CuCdGaS$_{3}$ in Cm, (010) surface plane
functional: band alignment (HSE06, as a correction to r2SCAN+rVV10)
CBM energy above the H⁺/H₂ level at pH 7 (HSE06): -0.14 eV
depth of the valence band edge below the water oxidation level at pH 7 with the HSE06 hybrid functional: 0.37 eV
limiting overpotential available for splitting neutral water on the most stable crystal face at the HSE06 level: -0.14 eV

ZnGa2GeN4 in Pmn21, (110) surface, against: water
functional: band alignment (HSE06, as a correction to r2SCAN+rVV10)
CBM energy above the H⁺/H₂ level at pH 7 (HSE06): 0.78 eV
depth of the valence band edge below the water oxidation level at pH 7 with the HSE06 hybrid functional: 1.22 eV
limiting overpotential available for splitting neutral water on the most stable crystal face at the HSE06 level: 0.78 eV

CsMg$_{4}$P$_{3}$ in R$\bar{3}$m, (0001) surface plane, against: water
functional: band alignment (HSE06, as a correction to r2SCAN+rVV10)
CBM energy above the H⁺/H₂ level at pH 7 (HSE06): 4.16 eV
depth of the valence band edge below the water oxidation level at pH 7 with the HSE06 hybrid functional: -3.57 eV
limiting overpotential available for splitting neutral water on the most stable crystal face at the HSE06 level: -3.57 eV

HgTe in P3$_{2}$21, (10$\bar{1}$0) surface plane
functional: band alignment (HSE06, as a correction to r2SCAN+rVV10)
CBM energy above the H⁺/H₂ level at pH 7 (HSE06): -0.08 eV
depth of the valence band edge below the water oxidation level at pH 7 with the HSE06 hybrid functional: -0.31 eV
limiting overpotential available for splitting neutral water on the most stable crystal face at the HSE06 level: -0.31 eV

In$_{2}$Te$_{5}$ in Cc, (001) surface plane
functional: band alignment (HSE06, as a correction to r2SCAN+rVV10)
CBM energy above the H⁺/H₂ level at pH 7 (HSE06): 0.29 eV
depth of the valence band edge below the water oxidation level at pH 7 with the HSE06 hybrid functional: -0.09 eV
limiting overpotential available for splitting neutral water on the most stable crystal face at the HSE06 level: -0.09 eV

Zn$_{2}$SnSiP$_{4}$ in I$\bar{4}$, (110) surface plane
functional: band alignment (HSE06, as a correction to r2SCAN+rVV10)
CBM energy above the H⁺/H₂ level at pH 7 (HSE06): 0.18 eV
depth of the valence band edge below the water oxidation level at pH 7 with the HSE06 hybrid functional: 0.52 eV
limiting overpotential available for splitting neutral water on the most stable crystal face at the HSE06 level: 0.18 eV

Cu$_{2}$CdGeTe$_{3}$S in Cm, (130) surface plane, against: water
functional: band alignment (HSE06, as a correction to r2SCAN+rVV10)
CBM energy above the H⁺/H₂ level at pH 7 (HSE06): -0.13 eV
depth of the valence band edge below the water oxidation level at pH 7 with the HSE06 hybrid functional: -0.20 eV
HSE06 minimum band-edge margin for overall water splitting at neutral pH: -0.20 eV

CdGeO$_{3}$ ilmenite, (0001) surface plane, atoms: as cut, against: water
functional: band alignment (HSE06, as a correction to r2SCAN+rVV10)
CBM energy above the H⁺/H₂ level at pH 7 (HSE06): 2.66 eV
depth of the valence band edge below the water oxidation level at pH 7 with the HSE06 hybrid functional: -0.46 eV
HSE06 minimum band-edge margin for overall water splitting at neutral pH: -0.46 eV

SbSiTe3(0001) surface in R-3
functional: band alignment (HSE06, as a correction to r2SCAN+rVV10)
CBM energy above the H⁺/H₂ level at pH 7 (HSE06): 0.37 eV
depth of the valence band edge below the water oxidation level at pH 7 with the HSE06 hybrid functional: -0.88 eV
limiting overpotential available for splitting neutral water on the most stable crystal face at the HSE06 level: -0.88 eV

MgZnS$_{2}$ in P$\bar{4}$m2, (100) surface plane
functional: band alignment (HSE06, as a correction to r2SCAN+rVV10)
remark: from the mean of two faces 0.7 eV apart
CBM energy above the H⁺/H₂ level at pH 7 (HSE06): 0.91 eV
depth of the valence band edge below the water oxidation level at pH 7 with the HSE06 hybrid functional: 1.73 eV
limiting overpotential available for splitting neutral water on the most stable crystal face at the HSE06 level: 0.91 eV

AgGaTe$_{2}$ in I$\bar{4}$2d, (110) surface plane
functional: band alignment (HSE06, as a correction to r2SCAN+rVV10)
CBM energy above the H⁺/H₂ level at pH 7 (HSE06): -0.13 eV
depth of the valence band edge below the water oxidation level at pH 7 with the HSE06 hybrid functional: 0.13 eV
limiting overpotential available for splitting neutral water on the most stable crystal face at the HSE06 level: -0.13 eV